Task: estimate the PBEsol on HSE06 geometries result for a C dangling bond (backed by three Si) (charge -1; 0.8 Å into the 4H-SiC from the interface at the C face (000-1) of 4H-SiC; nearest its centre are C at 0.0 Å, Si at 1.8 Å and Si at 1.8 Å) in a stack of SiO₂/4H-SiC stack with (0001) and (000-1) interfaces (model 3) (remark: atoms' shifts narrowly missed their lab check; one small model of the interface).
Answer: defect-induced initial-state ΔEB(C 1s) for one atom at a distance of 0.0 Å from the defect center -1.84 eV, initial-state ΔBE(Si 2p) due to the defect (avg. of 3 atoms, 1.8 Å from defect center) -0.90 eV, average initial-state C 1s BE shift due to the defect for the 2 atoms in the lower-valued of 2 groups 3.0 Å from its center -0.60 eV, initial-state C 1s BE shift due to the defect for the atom with the higher of 2 distinct values 3.0 Å from its center -0.54 eV, initial-state ΔBE(C 1s) due to the defect (avg. of 6 atoms, 3.1 Å from defect center) -0.58 eV and initial-state O 1s core-level shift (CLS) in binding energy due to the defect for a single atom at 3.2 Å from its centre (lower in value of 2 inequivalent sites there) -0.62 eV